First-principles data

* CsZr<sub>2</sub>V<sub>3</sub>O<sub>12</sub> in R-3c: DFT (PBEsol) magnetization M 0.00 μB per atom
* Sr<sub>4</sub>MnO<sub>5</sub> in R3m: r2SCAN+U highest magnetic moment on any atom 3.80 μ_B, saturation magnetization 0.00 T, ferromagnetic stabilization energy relative to the lowest competing magnetic order -56.6 meV per magnetic atom